Simulation summary

## gaseous Ru(CO)4(py)⁺, doublet, cation of: tetracarbonyl(pyridine)ruthenium
ωB97X-D3(BJ) results
ZPE correction: 3.423 eV

## Al2O3 on As-terminated GaAs(001), As dangling bond (backed by two Ga and one Al) (charge -1; 0.7 Å into the GaAs from the interface; nearest its centre are As at 0.0 Å, Ga at 2.4 Å and Ga at 2.4 Å) in a stack
PBEsol on HSE06 geometries results
remark: atoms' shifts narrowly missed their lab check; one small model of the interface
initial-state shift in the 1s binding energy of one oxygen atom caused by the defect centered 4.0 Å away: -0.26 eV
defect-induced initial-state As 3d binding-energy shift for one atom 4.1 Å from the defect center (lower-valued of 2 site types at that distance): -0.25 eV
initial-state contribution to the defect-induced As 3d binding-energy shift ΔEB of an individual atom 4.1 Å from the defect center (algebraically higher of 2 distinct shifts at that distance): -0.19 eV
initial-state shift in the 3d binding energy of one arsenic atom caused by the defect centered 4.3 Å away: -0.15 eV

## monoclinic HfO2 (P21/c, No. 14), complex of a Nb-for-Hf substitution and a C-for-O substitution (Nb_Hf–C_O), charge 0, spin 1/2, on the O site with 4 Hf at a mean 2.20 Å, about C1 symmetry, nucleus: O with 1 Nb at 2.03 Å and 2 Hf at 2.08 to 2.13 Å, 2.73 Å from the atom with the most spin
HSE06 results
remark: this charge is never the stable one
integrated p spin density inside the atomic PAW sphere: 0.013 electrons

## 4H-SiC (P63mc), C on Si's site next to F on C's site, on the hexagonal site of Si and the quasi-cubic site of C, net spin 1 μB at charge 0 and 0 μB at charge -1
DD-r2SCAN results
remark: from an extrapolated curve; such barriers missed their lab check, and real ones can be far lower
classical h⁺ capture barrier (CCD curve crossing, q_initial = -1): 1.43 eV

## vapor-phase conversion of Ni(CH3)Cl and Al(CH3)3 into Ni(CH3)2 and Al(CH3)2Cl by exchange of ligands
transition-state theory with Eckart tunneling on PBE0-D3(BJ)//ωB97X-D3(BJ) results
remark: not checked against measurements; overstated, as the saddle lies below the reactants
log10 of the high-pressure-limit rate constant (cm³ molecule⁻¹ s⁻¹) at 100 °C: -10.2
log10 of the high-pressure-limit rate constant (cm³ molecule⁻¹ s⁻¹) at 200 °C: -11.0
log10 of the high-pressure-limit rate constant (cm³ molecule⁻¹ s⁻¹) at 300 °C: -11.5
log10 of the high-pressure-limit rate constant (cm³ molecule⁻¹ s⁻¹) at 400 °C: -11.9

## Si, Ca interstitial (Ca_i), charge 0, spin 1, about C3v symmetry, nucleus: Si with 4 Si at 2.35 to 2.36 Å, 5.99 Å from the atom with the most spin, mean of 3 alike
HSE06 results
remark: probably depends on the cell's size; rough, as it's sensitive to the k-mesh; the isotropic part lacks core polarization
eigenvalue of A(²⁹Si) closest to zero: -12.5 MHz
²⁹Si A-tensor principal component of second-largest magnitude: -12.6 MHz
²⁹Si principal hyperfine coupling constant of largest magnitude: -12.9 MHz

## Si2Ta (P6222, No. 180), dissolved Rh, rich limits set by the pure elements or spontaneous vacancies, ignoring other compounds
PBEsol on r2SCAN geometries results
remark: the same calculation in r2SCAN missed its lab check
Ta-rich equilibrium activation enthalpy of diffusion via V_Si, with its most stable site as the zero of energy: 2.14 eV
activation energy for Si-vacancy-mediated diffusion at equilibrium under Si-rich conditions, referenced to the most stable site: 4.67 eV

## H-precovered AlN(0001), reaction site excepted, reaction AlCH3(g) + NH2* → NH(AlH(CH3))* (insertion in a surface bond) at a surface Al atom, H on three top atoms in four, a neighbouring Al bears H, 1.00 nm² cell
rev-vdW-DF2//r2SCAN+rVV10 results
remark: not checked against measurements; a lower path may exist; the path was followed in a higher electronic state; the surface has already gained unpaired spins; the surface rearranged as it relaxed
transition-state energy relative to the adsorbed state: 0.59 eV

## gallium zinc oxide (amorphous, 1 Ga per 5 Zn), Zn atom (with a share of the trapped electrons; neighbours O at 1.93 and 1.96 Å; H at 2.05 Å; nearest metal Zn at 2.35 Å; 1.82 Å from the defect) at an O vacancy with one H 2.6 Å away (charge -1; as H on metal; the missing O was bonded to 1 Ga and 2 Zn; the metals nearest to the vacant site are Zn at 1.4 Å, Zn at 1.5 Å, Zn at 1.8 Å, Ga at 2.5 Å and Zn at 2.9 Å)
HSE06 ΔSCF on r2SCAN geometries results
remark: not checked against measurements; a learned potential made the glass; it may ionize in a larger cell; metals trap two of the electrons, and in HSE06 such forms are almost never as stable as charge +1; without the cell's charged background, about 0.2 eV higher per unit of positive charge
Zn 2p binding energy relative to the average for zinc in the defect-free film: 0.25 eV

## hydroxylated (101) face of α-cristobalite SiO2 with 4.9 OH nm⁻² present as single silanols, band of the O-H stretch of weakly hydrogen-bonded OH bonded to Si (the lower in wavenumber of 2 such; 2 modes per cell) at the reacting site before the step O-H* + HfI4 → O-HfI3* + HI, 1.6 nm² cell
HSE06-D3(BJ) results
remark: such values missed their lab check in r2SCAN+rVV10
intensity-weighted average harmonic wavenumber: 3777 cm-1

## the gas-phase oxidative addition IrH(CO)3 + CH3OH → IrH2(CH3O)(CO)3
r2SCAN-D4//ωB97X-D3(BJ) results
remark: the same calculation in ωB97M-V missed its lab check on activation energies
activation enthalpy at 298 K relative to the separated reactants on the singlet surface: 105.3 kJ/mol

## Cu (Fm-3m, No. 225), cleavage through a sheet of interstitial H in the (100) plane, 3.92 H per nm² or 1 per 4 primitive cells of the plane, neutral cell, cut between atomic planes 1.79 Å apart
r2SCAN+rVV10 on r2SCAN geometries results
remark: not checked against measurements
change in unrelaxed cleavage energy per H atom with respect to the pristine crystal: -0.52 eV
rigid-block cohesive strength estimated at the separation of maximum traction in r2SCAN: 23.2 GPa
relative change in maximum cleavage stress with respect to the pristine crystal, estimated at the separation where the r²SCAN traction peaks: -8.2 %